Simulation summary

Formula  Symmetry  Method  Remark  Energy of mixing from In3GaTe3Se and Al3GaTe3Se in the Immm structure [meV/atom]
Al2InGaTe3Se  Immm  WC  doubtful: the cell and its end members may not have kept one structure  17.13
AlIn2GaTe3Se  Immm  WC  doubtful: the cell and its end members may not have kept one structure  20.03